Computed values

Q: What does GAM give for a neutral Ti vacancy (site 2 of 3) in Ti4CoCu3 [I4mm] (32-atom cell, from the pure elements) (remark: doubtful: it includes the strain energy of another functional's geometry)?
A: The ΔEf is 3.29 eV.

Task: estimate the WC result for a neutral missing magnesium atom (VMg) (site 1 of 5) in Mg14InSn [#123] (32-atom supercell, referenced to the pure elements) (remark: doubtful: it includes the strain energy of another functional's geometry).
Answer: ΔEf 0.79 eV

Q: What does SevenNet-l3i5 (machine-learned potential) give for a neutral Ca-on-Ga antisite (4-fold site) in CaAuZnGa2 [Imm2] (25-atom cell, from the pure elements)?
A: The ΔEf is 0.40 eV.

Task: estimate the WC result for a neutral missing aluminum atom (VAl) in NiAs-type aluminium phosphide (phosphorus-rich, 72 atoms/cell) (remark: doubtful: it includes the strain energy of another functional's geometry).
Answer: ΔEf 1.80 eV

Task: estimate the GGA-PBEsol result for a neutral interstitial boron atom (B_i) in LiBa3Ta2O9 [#164] (30-atom supercell, referenced to the pure elements).
Answer: ΔEf -4.01 eV

Task: estimate the r2SCAN+SOC result for a neutral missing palladium atom (VPd) (site 1 of 5) in Pd12Sn3Bi [#123] (32-atom supercell, referenced to the pure elements) (remark: doubtful: it includes the strain energy of another functional's geometry).
Answer: ΔEf 1.33 eV

Task: estimate the SevenNet-0+D3(BJ) (machine-learned potential) result for a neutral missing tellurium atom (VTe) (site 4 of 9) in Bi2InSb3Te9 [#156] (45-atom supercell, referenced to the pure elements).
Answer: ΔEf 1.25 eV

Task: estimate the HSE result for a neutral missing strontium atom (VSr) in SrCa4Ag2 [#11] (28-atom supercell, referenced to the pure elements) (remark: doubtful: it includes the strain energy of another functional's geometry).
Answer: ΔEf 1.29 eV

Q: What does rVV10 give for a neutral Cu interstitial in TaWSe3Te [Imm2] (24-atom cell, from the pure elements)?
A: The ΔEf is 0.22 eV.

Task: estimate the GGA-PBEsol result for a neutral interstitial hydrogen atom (H_i) in U2PdS4 [#43] (28-atom supercell, referenced to the pure elements).
Answer: ΔEf 0.38 eV

Task: estimate the LDA result for a neutral indium antisite on the barium site (InBa) (site 2 of 2) in Ba3In2WO9 [#164] (45-atom supercell, referenced to the pure elements) (remark: doubtful: it includes the strain energy of another functional's geometry).
Answer: ΔEf 5.30 eV

Q: What does r2SCAN+D3(BJ) give for a neutral aluminum self-interstitial (Al_i) in In5AlAs6 [#2] (36-atom supercell, referenced to the pure elements) (remark: doubtful: it includes the strain energy of another functional's geometry)?
A: The ΔEf is -0.67 eV.

Task: estimate the r²SCAN result for a neutral missing iridium atom (VIr) in Ca2IrSi [#160] (28-atom supercell, referenced to the pure elements).
Answer: ΔEf 2.34 eV

Q: What does PET-OMat-S (machine-learned potential) give for a neutral N interstitial in CuMn4GaSe8 [I-4m2] (28-atom cell, from the pure elements)?
A: The ΔEf is 2.27 eV.

Q: What does r²SCAN give for a neutral Mn vacancy (site 2 of 2) in MnBi2Te4 [P-1] (28-atom cell, from the pure elements) (remark: not the ground state)?
A: The ΔEf is 2.04 eV.

Task: estimate the r²SCAN result for a neutral Zn vacancy in AcZn2PN4 [I-42m] (32-atom cell, from the pure elements).
Answer: ΔEf 2.62 eV

Task: estimate the HSE result for a neutral missing zinc atom (VZn) (5-fold site) in Ca2Zn3GaGe4 [#115] (30-atom supercell, referenced to the pure elements) (remark: doubtful: it includes the strain energy of another functional's geometry).
Answer: ΔEf 0.30 eV

Task: estimate the HSE result for a neutral germanium antisite on the copper site (GeCu) (12-fold site) in Ti3Cu4Ge2 [#157] (27-atom supercell, referenced to the pure elements) (remark: doubtful: it includes the strain energy of another functional's geometry).
Answer: ΔEf 0.14 eV

Task: estimate the LDA result for a neutral arsenic antisite on the antimony site (AsSb) (site 1 of 2) in ordered InAs0.25Sb0.75 [#121] (32-atom supercell, referenced to the pure elements) (remark: doubtful: it includes the strain energy of another functional's geometry).
Answer: ΔEf 0.09 eV

Q: What does GGA-PBEsol give for a neutral missing aluminum atom (VAl) (site 1 of 2) in MgLa12Al3 [#123] (32-atom supercell, referenced to the pure elements)?
A: The ΔEf is 2.51 eV.

Task: estimate the PET-MAD-S 1.6 (machine-learned potential) result for a neutral sulfur antisite on the silicon site (SSi) in Li2RaSiS4 [#121] (32-atom supercell, referenced to the pure elements).
Answer: ΔEf 4.94 eV

Q: What does r²SCAN give for a neutral P vacancy (site 5 of 7) in In3Ga2Al2P7 [R3m] (42-atom cell, from the pure elements)?
A: The ΔEf is 3.34 eV.

Q: What does SevenNet-0 (machine-learned potential) give for a neutral interstitial oxygen atom (O_i) in Ca2La4As3N2 [#139] (33-atom supercell, referenced to the pure elements)?
A: The ΔEf is -3.27 eV.

Q: What does MS-B86bl give for a neutral missing strontium atom (VSr) in SrCa2YSe4 [#10] (32-atom supercell, referenced to the pure elements) (remark: doubtful: it includes the strain energy of another functional's geometry)?
A: The ΔEf is 1.27 eV.

Task: estimate the vdW-DF3-opt1 result for a neutral lanthanum self-interstitial (La_i) in Ba4La3YTe8 [#166] (32-atom supercell, referenced to the pure elements) (remark: doubtful: it includes the strain energy of another functional's geometry).
Answer: ΔEf 2.43 eV

Q: What does r²SCAN give for a neutral missing barium atom (VBa) in Ba2SrPd9 [#12] (36-atom supercell, referenced to the pure elements)?
A: The ΔEf is 2.86 eV.

Task: estimate the SG4 result for a neutral titanium antisite on the molybdenum site (TiMo) in TiMoAlN [#164] (32-atom supercell, referenced to the pure elements) (remark: doubtful: it includes the strain energy of another functional's geometry).
Answer: ΔEf -2.36 eV

Q: What does r²SCAN give for a neutral missing niobium atom (VNb) in Ta6Nb [#148] (tantalum-rich, 35 atoms/cell)?
A: The ΔEf is 3.15 eV.

Q: What does LDA give for a neutral missing arsenic atom (VAs) in Ga3AlP3As [#25] (32-atom supercell, referenced to the pure elements) (remark: doubtful: it includes the strain energy of another functional's geometry)?
A: The ΔEf is 3.41 eV.

Task: estimate the r²SCAN result for a neutral missing germanium atom (VGe) (9-fold site) in Ca5Ge3H [#140] (36-atom supercell, referenced to the pure elements).
Answer: ΔEf 1.28 eV

Q: What does LDA give for a neutral gallium antisite on the arsenic site (GaAs) (site 1 of 6) in Ga6AlAs6Sb [#160] (42-atom supercell, referenced to the pure elements) (remark: doubtful: it includes the strain energy of another functional's geometry)?
A: The ΔEf is 1.66 eV.

Q: What does SevenNet-l3i5 (machine-learned potential) give for a neutral missing silver atom (VAg) (6-fold site) in Ca3Ag4Al7 [#2] (28-atom supercell, referenced to the pure elements)?
A: The ΔEf is 0.89 eV.